Computed values

crystal	system	functional	remark	core-level In 3d binding-energy shift (relative to its element's mean in the defect-free film) [eV]
amorphous In-Ga-Zn oxide (In:Ga:Zn = 2:3:1)	In atom (neighbours O at 2.10, 2.13, 2.13 and 2.16 Å; H at 1.89 Å; nearest metal In at 3.25 Å; 1.89 Å from the defect) at an O vacancy holding one H (charge -1; as H on metal; the missing O was bonded to 3 In; nearest metals In at 1.8 Å, In at 2.3 Å, In at 2.5 Å, Zn at 2.9 Å and Ga at 3.0 Å)	r2SCAN ΔSCF	not checked against measurements; a learned potential made the glass; metals trap two of the electrons, and in HSE06 such forms are almost never as stable as charge +1; without the cell's charged background, about 0.2 eV higher per unit of positive charge	0.28
amorphous In-Ga oxide (In:Ga = 1:1)	In atom (with a share of the trapped electrons; neighbours O at 2.18, 2.19, 2.22, 2.31 and 2.49 Å; nearest metal Ga at 2.79 Å; 4.82 Å from the defect) at an O vacancy holding one H (charge -1; as H on metal; the missing O was bonded to 1 In and 2 Ga; nearest metals Ga at 1.7 Å, In at 2.0 Å, Ga at 3.0 Å, Ga at 3.5 Å and Ga at 3.5 Å)	HSE06 ΔSCF on r2SCAN geometries	not checked against measurements; a learned potential made the glass; it may ionize in a larger cell; metals trap two of the electrons, and in HSE06 such forms are almost never as stable as charge +1; includes a lasting rearrangement of the glass; without the cell's charged background, about 0.2 eV higher per unit of positive charge	-0.65